1. SrPdPt2O6 (Cmmm): r2SCAN energy separation between the two highest valence bands 0.26 eV
2. K2CoO3 (Cmcm): r2SCAN+U mean atoms-in-molecules (AIM) charge on K 0.84 e, mean atoms-in-molecules (AIM) charge on Co 1.62 e, mean atoms-in-molecules (AIM) charge on O -1.10 e
3. NiRh8 (I4/mmm): r2SCAN bulk modulus 272 GPa
4. La2Mg3Sn2 (C2/m): r2SCAN ε″ (interband, 3 eV) 14, ε″ (interband, 5 eV) 6.9
5. Ca3Ga2Ge2 (C2/m): r2SCAN electric field gradient (EFG) Vzz at gallium nuclei 1.36 ×10²¹ V/m², Ga quadrupolar asymmetry parameter ηQ 0.97, magnitude of CQ(Ga) 5.63 MHz, highest pure quadrupole resonance frequency of gallium 3.22 MHz, electric field gradient (EFG) Vzz at germanium nuclei 10.2 ×10²¹ V/m², Ge quadrupolar asymmetry parameter ηQ 0.33
6. La6Zn2Ga (Fmmm): r2SCAN La-5d N(EF) per eV per La atom 0.70, La-4f N(EF) per eV per La atom 0.10, Zn-3d N(EF) per eV per Zn atom 0.010, Ga-4s N(EF) per eV per Ga atom 0.027, Ga-4p N(EF) per eV per Ga atom 0.40
7. CdNi(SO4)2 (P-3m1): r2SCAN+U ΔE to next VB (same spin) 0.05 eV
8. Ba5P2OS (Cmc2_1): r2SCAN+rVV10 linear pressure coefficient of Eg -30.4 meV/GPa, theoretical dE_g/d ln V 1.03 eV, theoretical hydrostatic deformation potential of the lowest direct gap (dE/d ln V) 1.03 eV, bulk modulus (K) 34.0 GPa
9. Sc2HfZn5 (I4/mmm): r2SCAN mean local plus induced spin moment per Sc atom 0.27 μB
10. FeCo15Ni4 (P4/mmm): r2SCAN mean atoms-in-molecules (AIM) charge on Fe 0.27 e, mean atoms-in-molecules (AIM) charge on Co 0.04 e, mean atoms-in-molecules (AIM) charge on Ni -0.23 e
11. Zr5PdIn4 (P4/mmm): r2SCAN average interband ε₂ between 800 and 2500 nm 32
12. SbTe2 (P-3m1), 121Sb Mössbauer spectrum: r2SCAN+rVV10 isomeric shift of Sb referred to InSb -3.84 mm/s, eQV_zz(Sb) -2.10 mm/s, electric field gradient (EFG) Vzz at antimony nuclei 4.79 ×10²¹ V/m², Sb quadrupolar asymmetry parameter ηQ 0.00